First-principles data

## amorphous InGaZnO<sub>4</sub> with one O atom replaced by Cl, O site originally coordinated by Ga (1.86 Å), Zn (1.97 Å) and In (2.21 Å)
HISS results
remark: a learned potential made the glass; not checked against measurements; one site in one model; one of its charges may have a lower form; includes a lasting rearrangement of the glass
(+/-) level's depth below the conduction band minimum: -0.81 eV